Computed values

* Ag1 Ca1 In3 [P2$_1$/m, no. 11]: DFT (r2SCAN) average Bader volume of Ca 16.0 Å^3, average Bader volume of Ag 23.5 Å^3, average Bader volume of In 28.3 Å^3
* Ca2 N2 Se1 [P$\bar{1}$, no. 2]: DFT (r2SCAN) average Bader volume of Ca 13.1 Å^3, average Bader volume of N 15.1 Å^3, average Bader volume of Se 36.4 Å^3
* C$_{16}$H$_{19}$NO$_3$ [P$\bar{1}$, no. 2]: r²SCAN+rVV10 average Bader volume of C 9.4 Å^3, average Bader volume of H 6.3 Å^3, average Bader volume of O 15.0 Å^3, average Bader volume of N 8.6 Å^3
* Ce3 Ge4 Li4 [Immm, no. 71]: DFT (r2SCAN) average Bader volume of Li 3.5 Å^3, average Bader volume of Ce 23.4 Å^3, average Bader volume of Ge 35.2 Å^3
* Co3 Ga16 Sm4 [P4/mmm, no. 123]: DFT (r2SCAN) average Bader volume of Sm 17.9 Å^3, average Bader volume of Co 14.5 Å^3, average Bader volume of Ga 18.1 Å^3
* ordered ZrI$_{1.5}$Cl$_{1.5}$ [Amm2, no. 38]: r²SCAN+rVV10 average Bader volume of Zr 14.2 Å^3, average Bader volume of I 47.2 Å^3, average Bader volume of Cl 32.6 Å^3
* Dy$_2$S$_3$ (dysprosium(III) sulfide) [Pnma, no. 62]: DFT (r2SCAN) average Bader volume of Dy 15.3 Å^3, average Bader volume of S 25.5 Å^3
* Ce1 Ge1 Na2 Te4 [P2/m, no. 10]: r²SCAN+rVV10 average Bader volume of Na 10.2 Å^3, average Bader volume of Ce 21.2 Å^3, average Bader volume of Ge 20.4 Å^3, average Bader volume of Te 46.0 Å^3
* Ge1 K2 O6 Te1 [R3, no. 146]: DFT (r2SCAN) average Bader volume of K 18.1 Å^3, average Bader volume of Ge 6.4 Å^3, average Bader volume of Te 8.9 Å^3, average Bader volume of O 14.9 Å^3
* Ba1 Ca2 Pd1 [Cmcm, no. 63]: DFT (r2SCAN) average Bader volume of Ba 38.1 Å^3, average Bader volume of Ca 27.8 Å^3, average Bader volume of Pd 51.3 Å^3
* C$_{12}$H$_{10}$ClFN$_2$O$_2$ [P$\bar{1}$, no. 2]: r²SCAN+rVV10 average Bader volume of C 9.6 Å^3, average Bader volume of H 5.1 Å^3, average Bader volume of O 18.0 Å^3, average Bader volume of N 14.2 Å^3, average Bader volume of Cl 30.3 Å^3, average Bader volume of F 16.4 Å^3
* Ag9 Al2 La3 [Immm, no. 71]: DFT (r2SCAN) average Bader volume of La 23.3 Å^3, average Bader volume of Ag 22.7 Å^3, average Bader volume of Al 15.3 Å^3
* Cs1 F10 Pu3 [C2/m, no. 12]: r²SCAN+U average Bader volume of Cs 31.6 Å^3, average Bader volume of Pu 17.7 Å^3, average Bader volume of F 14.2 Å^3
* Rb8 S1 Sb2 [Immm, no. 71]: r²SCAN+rVV10 average Bader volume of Rb 32.5 Å^3, average Bader volume of Sb 71.2 Å^3, average Bader volume of S 50.6 Å^3
* Ni1 Rb1 S3 Y1 [P2$_1$/m, no. 11]: r²SCAN+rVV10 average Bader volume of Rb 27.0 Å^3, average Bader volume of Y 14.3 Å^3, average Bader volume of Ni 12.2 Å^3, average Bader volume of S 31.3 Å^3
* Sc2MnFeSi2C [Cm]: DFT (r2SCAN) average Bader volume of Sc 10.6 Å^3, average Bader volume of Mn 12.2 Å^3, average Bader volume of Fe 12.8 Å^3, average Bader volume of Si 19.5 Å^3, average Bader volume of C 13.3 Å^3
* Ag1 Ca1 Pd2 [P4/mmm, no. 123]: DFT (r2SCAN) average Bader volume of Ca 11.7 Å^3, average Bader volume of Pd 20.3 Å^3, average Bader volume of Ag 18.7 Å^3
* Ni1 Sm1 Zn1 [P$\bar{6}$2m, no. 189]: DFT (r2SCAN) average Bader volume of Sm 18.7 Å^3, average Bader volume of Ni 18.5 Å^3, average Bader volume of Zn 17.5 Å^3
* SrPdAgSi2 [I-4m2]: DFT (r2SCAN) average Bader volume of Sr 17.6 Å^3, average Bader volume of Pd 21.0 Å^3, average Bader volume of Ag 19.8 Å^3, average Bader volume of Si 18.8 Å^3
* C$_{11}$H$_8$ClN$_5$O$_7$ [P$\bar{1}$, no. 2]: r²SCAN+rVV10 average Bader volume of C 9.3 Å^3, average Bader volume of H 4.2 Å^3, average Bader volume of O 15.6 Å^3, average Bader volume of N 9.8 Å^3, average Bader volume of Cl 27.7 Å^3
* Cr3 Ir4 V1 [I4/mmm, no. 139]: DFT (r2SCAN) average Bader volume of V 8.7 Å^3, average Bader volume of Cr 9.6 Å^3, average Bader volume of Ir 18.0 Å^3
* Au1 Yb2 [Pnma, no. 62]: DFT (r2SCAN) average Bader volume of Yb 20.1 Å^3, average Bader volume of Au 39.4 Å^3
* Ac1 Pu2 Se6 Tl3 [C2/m, no. 12]: r²SCAN+rVV10 average Bader volume of Tl 32.0 Å^3, average Bader volume of Ac 25.6 Å^3, average Bader volume of Pu 22.0 Å^3, average Bader volume of Se 34.8 Å^3
* NaLiInF5 [C2/c]: DFT (r2SCAN) average Bader volume of Na 9.4 Å^3, average Bader volume of Li 2.9 Å^3, average Bader volume of In 11.1 Å^3, average Bader volume of F 17.0 Å^3